Crystal & Space group & Case & Theory & Result \\
\hline
Cu$_4$Ga$_3$AlO$_8$ & P2/m & neutral gallium vacancy (V$_\text{Ga}$) (site 1 of 3), supercell of 32 atoms & DD-r2SCANH & computed width of the largest electronic gap close to E$_F$ 1.260 eV; computed energy of the lowest unoccupied state relative to the highest occupied state 0.000 eV; total magnetization of the cell 3 μB; highest spin magnetic moment among all atomic sites 0.282 μB \\
W$_3$MoCr$_2$ & P4/mmm & (101) surface plane, 11.6 Å thick film & r2SCAN+rVV10 & average DOS within approximately ±0.2 eV of the Fermi level 0.830 states/eV per atom \\
InAlS$_3$ & Cmc2$_1$ & - & PET-OMat-S+D3(BJ) (machine-learned potential) & bulk modulus K 40 GPa \\
Mg$_2$Pd$_9$Au & P4/mmm & nickel-for-gold substitution (Ni$_\text{Au}$), substituted fraction x = 1/4 & PBEsol & average DOS within approximately ±0.4 eV of the Fermi level 0.939 states/eV per atom; spin polarization near the Fermi level -3.66 %; highest spin magnetic moment among all atomic sites 0.380 μB \\